Calculated properties

With DFT (r2SCAN), we obtain for Mo substituting for Cr (3-fold site) in chromium carbide (Cr₂₃C₆) [Fm3̄m] (site fraction 1/23) a density of states within about 0.4 eV of the Fermi level of 0.773 states/eV per atom.
Calculations on a neutral N vacancy (site 6 of 6) in zirconium titanium niobium nitride (Zr₄TiNbN₆) [P3m1] (48-atom supercell) with hybrid DFT (HSE06) yield a density of states within about 0.4 eV of the Fermi level of 0.306 states/eV per atom.